formula  symmetry  system  functional  remark  E_surf [J/m²]
Nb4 Ta5 Zr1(110) surface  P4/mmm  slab thickness = 9.3 Å  PET-MAD-S 1.6 (machine-learned potential)  -  2.24
Po1 Ti1(11-20) surface  P63/mmc  slab thickness = 7.4 Å  r2SCAN+D3(BJ)+SOC  doubtful: it includes the strain energy of another functional's geometry  0.75